r2SCAN+rVV10 predicts that C6H9IS3 (P-1, no. 2) has a single-crystal elastic constant C45 of 0.1 GPa, a single-crystal elastic constant C46 of -2.2 GPa and a single-crystal elastic constant C56 of -0.6 GPa.

DFT (r2SCAN) gives Ba2NbN3 (C2/c) a single-crystal elastic constant C44 of 23.4 GPa, a single-crystal elastic constant C55 of 38.3 GPa, a single-crystal elastic constant C66 of 19.4 GPa, a single-crystal elastic constant C15 of -10.3 GPa, a single-crystal elastic constant C25 of -8.2 GPa and a single-crystal elastic constant C35 of -3.7 GPa.

r2SCAN+rVV10 gives bismuth gold indium selenide (BiAuIn4Se8) (R3m, no. 160) a single-crystal elastic constant C11 of 87.4 GPa, a single-crystal elastic constant C12 of 50.4 GPa, a single-crystal elastic constant C13 of 50.2 GPa, a single-crystal elastic constant C33 of 90.7 GPa, a single-crystal elastic constant C44 of 12.4 GPa and a single-crystal elastic constant C14 of 8.6 GPa.

DFT (r2SCAN) predicts that lanthanum gallium chloride (La3Ga4Cl) (I4/mcm, no. 140) has a single-crystal elastic constant C11 of 153 GPa, a single-crystal elastic constant C12 of 27.4 GPa, a single-crystal elastic constant C13 of 23.2 GPa, a single-crystal elastic constant C33 of 161 GPa, a single-crystal elastic constant C44 of 41.9 GPa and a single-crystal elastic constant C66 of 45.3 GPa.

DFT (r2SCAN) gives barium chromium sulfide (BaCrS2) (P4/nmm, no. 129) a single-crystal elastic constant C11 of 99.4 GPa, a single-crystal elastic constant C12 of 61.3 GPa, a single-crystal elastic constant C13 of 20.5 GPa, a single-crystal elastic constant C33 of 104 GPa, a single-crystal elastic constant C44 of 17.2 GPa and a single-crystal elastic constant C66 of 47.7 GPa.

DFT (r2SCAN) predicts that Zr2O (P312) has a single-crystal elastic constant C11 of 258 GPa, a single-crystal elastic constant C12 of 121 GPa, a single-crystal elastic constant C13 of 107 GPa, a single-crystal elastic constant C33 of 288 GPa, a single-crystal elastic constant C44 of 103 GPa and a single-crystal elastic constant C15 of -15.2 GPa.

r2SCAN+U predicts that NiPdAu2O4 (C2/m) has a single-crystal elastic constant C44 of 51.4 GPa, a single-crystal elastic constant C55 of 35.1 GPa, a single-crystal elastic constant C66 of 29.3 GPa, a single-crystal elastic constant C15 of 34.2 GPa, a single-crystal elastic constant C25 of 8.7 GPa and a single-crystal elastic constant C35 of 0.6 GPa.

DFT (r2SCAN) gives intermetallic Sc3Ru2PtGa3 (P-62m, no. 189) a single-crystal elastic constant C11 of 191 GPa, a single-crystal elastic constant C12 of 130 GPa, a single-crystal elastic constant C13 of 115 GPa, a single-crystal elastic constant C33 of 145 GPa and a single-crystal elastic constant C44 of 53.4 GPa.